[PET-MAD-S 1.6 (machine-learned potential)] AsCa₂PSn₂ [P4mm, tetragonal]: wavenumber of the lowest-lying optical phonon at the Brillouin zone centre (negative if imaginary) = 37.65 cm-1
[MACE-MPA-0 (machine-learned potential)] Hf₂S [P6₃/mmc, hexagonal], under biaxial strain of -2.4% in the (101̄0) plane: wavenumber of the lowest-lying optical phonon at the Brillouin zone centre (negative if imaginary) = 63.42 cm-1
[HSE] Cu2Ga2STe3 [C2], +2% biaxial strain in the (001) plane, other dimensions held: wavenumber of the lowest-lying optical phonon at the Brillouin zone centre (negative if imaginary) = 63.19 cm-1
[PET-OMat-S (machine-learned potential)] LuTl2InCl6 [R3]: wavenumber of the lowest-lying optical phonon at the Brillouin zone centre (negative if imaginary) = 29.59 cm-1